Simulation summary

* Sc3Zr2N (P63/mmc, #194): DFT (r2SCAN) (remark: the magnetic order is undecided) net magnetic moment 0.00 μB/atom